Q: What does optB88-vdW//rev-vdW-DF2 give for Ta(NH2)Br2* decomposition to TaBr2* and NH2* over the N-terminated (10-11) facet of epsilon-TaN (remark: this method puts whole depositions too far uphill)?
A: The ΔrE for separately adsorbed species is -0.25 eV.

Q: What does r2SCAN+rVV10//rev-vdW-DF2 give for the reaction (Cp)* → CHCHCHCHCH* on Rh(111) precovered with 9.9 O per nm² (supercell area of 1.01 nm²) (remark: not checked against measurements; the layer rearranges into a higher form than its reference, and a lower one may exist; the search may have missed a lower arrangement of the layer; the slab's lower magnetic state isn't used)?
A: The ΔrE for separately adsorbed species is 1.48 eV.

Q: What does r2SCAN on r2SCAN+rVV10 geometries give for the reaction P-O + NH3 → P-NH2 + H-O of one molecule with one P-O bond in BPSG oxide with atomic ratios B/Si = 3/14 and P/Si = 2/14 (simulation cell Si28B6P4O75) (P–O scission at a site chosen as representative, 1.56 Å bond, target P bound to 4 O, leaving-group O shared by 1 P and 1 Si with a bridging angle of 151°) (remark: the same calculation in r2SCAN+rVV10 missed its lab check on reaction energies; the glass is a bond-switching model)?
A: The net reaction energy E_rxn (reference: molecule in vacuum and empty glass matrix, negative values favorable) is 0.14 eV.

Q: What does RPBE//rev-vdW-DF2 give for the reaction SiF(CH3)2* → SiFCH3* + CH3* on W(110) (remark: not checked against measurements)?
A: The ΔrE for separately adsorbed species is -0.35 eV.

Task: estimate the r2SCAN+rVV10 result for the reaction Mo(PhEt)2 → C16H19Mo* + H* (by C-H scission; Mo(PhEt)2 = bis(ethylbenzene)molybdenum) at a full inhibitor layer of trimethoxy(propyl)silane (bound by Si(nPr)(OMe)3 → SiC5H13O2* + CH2O* + ½ H2; 2.0 per nm²), less one molecule per cell, on pristine Mo(110) (surface cell area 1.54 nm²) (remark: not checked against measurements).
Answer: reaction energy from the separated reactants to the adsorbed products -2.58 eV

Task: estimate the optB88-vdW//rev-vdW-DF2 result for Cl atom transfer from adsorbed CH3Cl to the Al-terminated Al3Ti(110) surface, leaving CH3* (remark: not checked against measurements).
Answer: ΔrE for separately adsorbed species -1.51 eV

Q: What does optB88-vdW//rev-vdW-DF2 give for bond scission in adsorbed SiH3Cl yielding SiH3* + Cl* on the Ni/Si termination of NiSi(010) (Miller indices for b < a < c) (remark: not checked against measurements; a pose with a barely broken bond is lower)?
A: The ΔrE for separately adsorbed species is -0.55 eV.

Task: estimate the r2SCAN+rVV10//rev-vdW-DF2 result for the reaction AlH3(N(CH3)3)* → AlH2(N(CH3)3)* + H* on Ir(111) (remark: this method puts whole depositions too far uphill).
Answer: ΔrE for separately adsorbed species -0.05 eV